Compound  Space group  Case  Method  Remark  Near-Fermi-level density of states (DOS, window half-width ≈ 0.4 eV) [states/eV per atom]  Spin polarisation near the Fermi level [%]  net spin magnetization integrated over the cell [μB]  Largest single-site spin moment (m_max) [μB]
Fe₂Si  P-3m1  Nb substitutional on Fe (next to 2 Fe and 6 Si), on 1 of 24 sublattice sites  DFT (r2SCAN)  doubtful  0.570  -5.41  34.9  2.796
pyrochlore Y₂Mo₂O₇  -  Cr substitutional on Mo, on 1 of 8 sublattice sites  DFT (r2SCAN)  -  0.207  99.95  16  2.649